DFT results

r2SCAN gives Ru in P63/mmc (under a constant hydrostatic pressure of 8 GPa, in tension along [2-1-10], other stresses relaxed, stress and strain counted from the hydrostatic state) a shortest Ru-Ru distance (among the unstrained crystal's neighbours, at the highest stress) of 2.58 Å and a longest Ru-Ru distance (among the unstrained crystal's neighbours, at the highest stress) of 3.02 Å.